First-principles data

Formula  Space group  System  experimental value  Functional  Remark  Heat of formation [eV atom⁻¹]
HfTi2VSi8  Pm  -  -  r²SCAN  -  -0.46
cubic InPb2BiO6  No. 225  -  -  GGA-PBE  -  -1.02
orthorhombic Pd3Ag3Sn2  No. 25  -  -  GGA-PBE  -  -0.24
cubic MgTaO3  No. 221  -  -  GGA-PBE  -  -2.24
orthorhombic MnFePtNi9  No. 38  -  -  SevenNet-0 (machine-learned potential)  -  -0.04
η2-AlCu  -  initial space group C2/m  formation enthalpy = -9.8 kcal/mol (298 K)  LDA  -  -0.25
WRu3O8  Cmmm  -  -  GGA-PBEsol  doubtful: it includes the strain energy of another functional's geometry  -1.38
TaC  F-43m  -  TaC (Fm-3m): formation enthalpy = -144.7 kJ/mol (298 K)  r²SCAN  -  -0.26